Calculations on Ta₂NiPt (P4mm) with r²SCAN yield a mean Bader basin volume (Ta) of 14.9 Å³, a mean Bader basin volume (Ni) of 12.9 Å³ and a mean Bader basin volume (Pt) of 19.3 Å³. With r²SCAN, we obtain for MgRuCuGa (Pmmm) a wavelength (dip in reflectance) of 510 nm and a reflectance (dip in reflectance) of 37 %.